Simulation summary

When Zn₂AlO₂N (space group Pca2₁) is calculated with r²SCAN, the magnetic moment is 0.00 μ_B/atom.

When Rb₁₆CoFe₁₅F₄₈ (space group Fmmm) is calculated with r2SCAN+U, the magnetic moment is 0.01 μ_B/atom.

We ran r²SCAN on SrMg₂Sb₂ (space group P3̄m1) and found that its E_form is -0.94 eV atom⁻¹.

We ran the study of doping limits (r2SCAN, against HSE06's band edges) on Ba₃Mo₂O₉ (space group R3̄c) and found that its EC − EF at the n-type doping limit is -0.31 eV and its p-type Fermi-level pinning energy above the valence-band maximum is 1.40 eV.